Calculations on the (011) surface of Al2SnS4 (Cccm) (ending in 2 S over Al) with r2SCAN yield an outward shift δz of outer S atoms with respect to mid-slab of 0.10 Å. With r2SCAN, we obtain for a (0001) slab of octalithium plumbate (Li8PbO6) (R-3) (top layer 3 Li, then 3 O) an outward shift δz of outer Li atoms with respect to mid-slab of -0.04 Å. With r2SCAN, we obtain for a (010) slab of magnesium thiogallate (MgGa2S4) (C2/c) (top layer MgS2, then Ga2S2) an outward shift δz of outer S atoms with respect to mid-slab of 0.16 Å and an outward shift δz of outer Mg atoms with respect to mid-slab of -0.40 Å. Calculations on a (010) slab of barium trisulfide (BaS3) (P2_12_12) (top layer half a plane of S, then S) with r²SCAN+rVV10 yield an outward shift δz of outer S atoms with respect to mid-slab of -0.18 Å. Calculations on a (101) slab of GaZnCu2Te4 (I-42m) (top layer half a plane of Zn, then Te) with r²SCAN+rVV10 yield an outward shift δz of outer Zn atoms with respect to mid-slab of -1.95 Å. With r²SCAN+rVV10, we obtain for a (010) slab of ZnCaSrAs2 (Cmc2_1) (top layer Sr, then As) an outward shift δz of outer Sr atoms with respect to mid-slab of -0.23 Å. With r2SCAN, we obtain for a (0001) slab of LaScP2O8 (P-3m1) (top layer half a plane of LaO2, then P) an outward shift δz of outer O atoms with respect to mid-slab of -0.05 Å and an outward shift δz of outer La atoms with respect to mid-slab of -0.33 Å. With r2SCAN, we obtain for a (110) slab of B2 RuHf (Pm-3m) (top layer RuHf, then RuHf) an outward shift δz of outer Hf atoms with respect to mid-slab of 0.01 Å and an outward shift δz of outer Ru atoms with respect to mid-slab of -0.17 Å. With r2SCAN, we obtain for a (110) slab of Mg3SrSi3 (Cmcm) (top layer Sr, then Mg) an outward shift δz of outer Sr atoms with respect to mid-slab of -0.15 Å. Calculations on the (01-12) surface of SnMo6Se8 (R-3) (ending in Se over half a plane of Se and Mo) with r2SCAN yield an outward shift δz of outer Se atoms with respect to mid-slab of 0.10 Å. With r2SCAN, we obtain for a (100) slab of Wadsley–Roth VNb9O25 (top layer half a plane of O, then NbO2) an outward shift δz of outer O atoms with respect to mid-slab of -0.04 Å. Calculations on a (0001) slab of Pb3Zr5S (P6_3/mcm) (top layer half a plane of Zr2S, then Zr3Pb3) with r2SCAN yield an outward shift δz of outer Zr atoms with respect to mid-slab of -0.28 Å and an outward shift δz of outer S atoms with respect to mid-slab of -0.04 Å.